compound, system, functional, remark, result
a-InGaZnO4 (cooling rate 270 K/ps), metal with a share of the trapped electrons at an O vacancy holding one H (charge -1; with two electrons trapped on metals), LAK ΔSCF on r2SCAN geometries, not checked against measurements; a learned potential made the glass; most sites may ionize in a larger cell; some sites aren't minima in HSE06; most sites include a lasting rearrangement of the glass; most sites are probably less stable than at charge +1, 1-standard-deviation spread of the In 3d XPS chemical shift over the 25 sites at which that atom is indium 0.39 eV
non-crystalline In-Zn oxide of metal composition In:Zn = 1:2, metal with a share of the trapped electrons at an O vacancy holding one H (charge -1; with two electrons trapped on metals), r2SCAN ΔSCF, not checked against measurements; a learned potential made the glass; most sites may ionize in a larger cell; most sites are probably less stable than at charge +1, 1-standard-deviation spread of the In 3d XPS chemical shift over the 7 sites at which that atom is indium 0.21 eV